Calculated properties

SevenNet-0 (machine-learned potential) predicts that Sr3MgO (space group Pm-3m) has a Hill shear modulus of 15.03 GPa, a VRH-averaged elastic modulus E of 39.51 GPa, a C11 of 47.97 GPa, a C12 of 29.27 GPa, a C44 of 20.66 GPa and a frequency of the highest optical mode at Γ in the computed cell of 170.1 cm^-1. MACE-MPA-0 (machine-learned potential) gives Pt4GeSi (space group P4/mmm) a volume per atom of 16.3 A^3/atom.